crystal, space group, system, functional, remark, result
Ga3 In1 Se2 Te2, P3m1, "As_Se center (site 1 of 2), x_As = 12.5%", PBE+D3, "doubtful: the moment doesn't fit the electron count, so bands are partly filled on this k-mesh", computed energy gap between occupied and unoccupied states 0.000 eV
Pt1 Si1 Zr1, Pnma, "neutral Va_Pt center, 24-atom supercell", B3LYP, -, computed energy gap between occupied and unoccupied states 0.000 eV
Ga2 In2 S1 Te3, P3m1, "Pb_In center (next to 1 In and 3 Te), site fraction 1/8", HSE06, -, computed energy gap between occupied and unoccupied states 0.000 eV
WMoS3Te, P3m1, "Cl substituting for S (site 2 of 3), 1 in 12", rev-vdW-DF2, -, computed energy gap between occupied and unoccupied states 0.000 eV
ZnHgSeTe, Pmm2, "I substituting for Te, 25% I", vdW-DF-C09, -, computed energy gap between occupied and unoccupied states 0.000 eV
Mo4 S1 Se4 Te3, P3m1, "neutral Se_Te center (site 1 of 3), 48-atom supercell", optB88-vdW, -, computed energy gap between occupied and unoccupied states 0.092 eV
laitakarite (Bi₄Se₃), -, "neutral Va_Se center (6-fold site), 28-atom supercell", r2SCAN+D3(BJ), -, computed energy gap between occupied and unoccupied states 0.145 eV
Hf2 S8 Sn1 Zr1, P2/m, "Bi_Hf center (site 2 of 2), site fraction 1/4", HSEsol, "doubtful: the moment doesn't fit the electron count, so bands are partly filled on this k-mesh", computed energy gap between occupied and unoccupied states 0.000 eV; M_tot per cell 0.506 μB; maximum local spin moment 0.057 μB
LiNbO2, Cmcm, "N substituting for O, under -1% of biaxial strain in the (11-20) plane, 25% N", PBE, -, computed energy gap between occupied and unoccupied states 0.000 eV
As2 Ga1 In2 Sb1, P3m1, -, HSEsol, -, computed energy gap between occupied and unoccupied states 0.102 eV
GaAlSbBi, R3m, -, rev-vdW-DF2, -, computed energy gap between occupied and unoccupied states 0.000 eV
TaNb5AsP5, Cm, "neutral As-on-Nb antisite (site 5 of 5), 36-atom cell", optB88-vdW, -, computed energy gap between occupied and unoccupied states 0.000 eV
As5 Ga8 In2 Sb5, P1, -, WC, -, computed energy gap between occupied and unoccupied states 0.015 eV
In3GaTe2Se2, P3m1, -, PBEsol+D3(BJ), -, computed energy gap between occupied and unoccupied states 0.101 eV
Al1 Ga1 In2 Sb4, Pmm2, -, PBEsol, -, computed energy gap between occupied and unoccupied states 0.060 eV
rock-salt SnTe, -, -, LDA, "doubtful: the k-points may have missed a band edge, or a crossing of bands", computed energy gap between occupied and unoccupied states 0.132 eV
GeSi5, C2/m, "As substituting for Ge, 1 in 6", LDA, -, computed energy gap between occupied and unoccupied states 0.000 eV
Sr, Fm-3m, -, PBEsol, -, computed energy gap between occupied and unoccupied states 0.000 eV
Ge1 Si1, P-6m2, "Ga_Si center (next to 4 Si), site fraction 1/16", optB88-vdW, -, computed energy gap between occupied and unoccupied states 0.000 eV
Si7 Sn1, Cmm2, "neutral Va_Si center (site 2 of 5), 24-atom supercell", HSEsol, -, computed energy gap between occupied and unoccupied states 0.062 eV
Mo3 S2 Se6 W1, Cm, "Bi_Mo center (site 1 of 3), site fraction 1/6", HSE06, "doubtful: the step to a band edge, which was taken from another method's bands, may not hold here", computed energy gap between occupied and unoccupied states 0.000 eV
Ge1 Mg2 N4 Sn1, Pc, "C_N center (site 4 of 4), x_C = 12.5%", HSE06@PBE, -, computed energy gap between occupied and unoccupied states 1.397 eV; M_tot per cell 1 μB; maximum local spin moment 0.217 μB
Si4 Sn1, Cm, "neutral Va_Sn center (site 1 of 2), 30-atom supercell", PBE, "doubtful: the moment doesn't fit the electron count, so bands are partly filled on this k-mesh", computed energy gap between occupied and unoccupied states 0.000 eV
Al2 Ga1 In1 O6, R3, "N_O center (3-fold site), x_N = 8.33%", HSE06@PBE, -, computed energy gap between occupied and unoccupied states 2.275 eV; M_tot per cell 1 μB; maximum local spin moment 0.267 μB
4H-SnS₂, P6₃mc, "P_S center (site 2 of 2), site fraction 1/16", HSEsol, -, computed energy gap between occupied and unoccupied states 0.422 eV; maximum local spin moment 0.279 μB
Cd1 Hg2 Te3, P3m1, "As_Te center (next to 4 Hg), site fraction 1/12", LDA, -, computed energy gap between occupied and unoccupied states 0.000 eV
hexagonal WSi₂, -, "N_Si center, x_N = 5.56%", r2SCAN, -, computed energy gap between occupied and unoccupied states 0.000 eV
In3GaPSb3, Pmm2, "neutral Sb-on-P antisite, 32-atom cell", vdW-DF-cx, -, computed energy gap between occupied and unoccupied states 0.000 eV
As2 Ga3 Sb1, P3m1, "neutral Sb_As center (site 2 of 4), 36-atom supercell", rSCAN, -, computed energy gap between occupied and unoccupied states 0.000 eV
InGaAsBi, R3m, "neutral Bi-on-As antisite, 28-atom cell", HSE06, "doubtful: the step to a band edge, which was taken from another method's bands, may not hold here", computed energy gap between occupied and unoccupied states 0.000 eV
Co1 Mg2 O4 Zn1, Pmm2, "Sb_Co center, site fraction 1/4", PBEsol, "doubtful: the moment doesn't fit the electron count, so bands are partly filled on this k-mesh", computed energy gap between occupied and unoccupied states 0.000 eV
Zn2HgSeTe2, P3m1, "Mn substituting for Zn (next to 3 Se and 1 Te), 1 in 8", PBE, -, computed energy gap between occupied and unoccupied states 0.016 eV